Calculated properties

crystal & symmetry & theory & B_0 [GPa] \\
\hline
Nb2C & Pnma & r²SCAN & 238 \\
FrCsH2O2 & Cm, no. 8 & r²SCAN & 21 \\
ZrTi2Nb6 intermetallic & C2/m, no. 12 & GGA-PBEsol & 150 \\
MgYPd4Sn2 intermetallic & R-3m, no. 166 & GGA-PBEsol & 121 \\
Y4BS3 & Cmmm, no. 65 & HSE06 & 90 \\
Ru2Co4NiPtAl8 & I4/mmm, no. 139 & r²SCAN & 200 \\
RbSnInCl6 & P312 & PET-OMAD-S (machine-learned potential) & 13 \\
CsRbCu2F6 (cesium rubidium copper fluoride) & I422, no. 97 & r²SCAN & 39 \\
FeNi5Pt intermetallic & Imm2, no. 44 & EAM (force field) & 181 \\
Cs2ZnCl5 & P4/mmm & SevenNet-l3i5 (machine-learned potential) & 10 \\
PbCdSn2Te4 (lead cadmium tin telluride) & Pmmm, no. 47 & r²SCAN & 46 \\
CsMgKTe2 (cesium magnesium potassium telluride) & C2/m, no. 12 & r²SCAN & 13 \\